Computed values

Within PET-OMAD-S (machine-learned potential), Ba2 C1 Cl2 N2 [C2/m, no. 12] is found to have an E_form of -1.63 eV per atom.

Within DFT (PBEsol), Al1 Ir3 Mn3 Ta3 Tl2 [Imm2, no. 44] is found to have an E_form of -0.10 eV per atom.